DFT results

Within DFT (PBEsol), the band of the Si-O stretch of O bonded to Hf and Si (mixed with the Hf-O stretch of O bonded to Hf and Si; one mode per cell) at the reacting site after the step O-H* + HfI4 → O-HfI3* + HI on α-cristobalite SiO2(101) with 4.9 single silanols per nm² (1.6 nm² cell) (remark: not checked against measurements; the product may have lower forms) is found to have an IR band intensity per simulation cell (electric field along the surface normal) of 430 km/mol. Within r2SCAN+rVV10, the band of the antisymmetric deformation of CH3 bonded to O (mixed with the antisymmetric deformation of CH3 bonded to C; 2 modes per cell) at the reacting site after the step N-H* + Hf(MeCp)2Me(OMe) → N-Hf(MeCp)2(OMe)* + CH4 on β-Si3N4(0001) with NH2 and NH coverages of 6.0 and 6.0 nm⁻² (1.5 nm² cell) (remark: not checked against measurements; the product may have lower forms) is found to have an IR band intensity per simulation cell (electric field along the surface normal) of 3.6 km/mol.